Simulation summary

crystal & symmetry & system & theory & shortest B–In interatomic distance [Å] & B–In stretching force constant for the nearest In atom [eV/Å²] \\
\hline
IGZO & No. 160 & B(i), ordered host, defect in charge state +3 & r2SCAN & 2.52 & 5.8 \\